Computed values

Bi2As2Se3 (space group R-3m) by r2SCAN+D4 → density 7.10 g/cm³, energy above competing phases 72 meV/atom, states at Fermi level 0.06 per eV per atom
ScNbF<sub>7</sub> (space group Fmmm) by r2SCAN+rVV10 → density 3.05 g/cm³, energy above competing phases 44 meV/atom, cohesive energy 5.59 eV/atom
KOsO<sub>3</sub> (space group R-3) by r2SCAN → density 6.21 g/cm³, energy above competing phases 74 meV/atom, cohesive energy 4.90 eV/atom
BiSc<sub>2</sub>Se<sub>5</sub> (space group C2/m) by r2SCAN+rVV10 → density 5.63 g/cm³, energy above competing phases 77 meV/atom, cohesive energy 4.36 eV/atom
TiVS<sub>2</sub> (space group P6<sub>3</sub>/mmc) by r2SCAN → density 4.47 g/cm³, energy above competing phases 56 meV/atom, cohesive energy 5.25 eV/atom, states at Fermi level 0.18 per eV per atom
Sc3NbC2O2 (space group P4/mmm) by r2SCAN → density 5.15 g/cm³, energy above competing phases 109 meV/atom, cohesive energy 6.92 eV/atom, states at Fermi level 0.33 per eV per atom
Sc<sub>4</sub>Si (space group C2/c) by r2SCAN → density 3.11 g/cm³, energy above competing phases 50 meV/atom, cohesive energy 4.54 eV/atom, states at Fermi level 0.79 per eV per atom
Mn<sub>3</sub>FeGe<sub>3</sub> (space group C2/m) by r2SCAN → density 6.96 g/cm³, energy above competing phases 47 meV/atom, cohesive energy 3.83 eV/atom, states at Fermi level 0.31 per eV per atom
molybdenum sesquioxide (space group R-3c) by r2SCAN+U → density 6.72 g/cm³, energy above competing phases 68 meV/atom
NiPd<sub>6</sub>TlH<sub>2</sub> (space group P4/mmm) by PBEsol → density 12.08 g/cm³, energy above competing phases 53 meV/atom, states at Fermi level 0.89 per eV per atom
BaFe4O7 (space group P-31c) by r2SCAN+U → density 4.91 g/cm³, energy above competing phases -9 meV/atom
BaAu<sub>2</sub>SiS<sub>4</sub> (space group P422) by r2SCAN → density 5.85 g/cm³, cohesive energy 4.15 eV/atom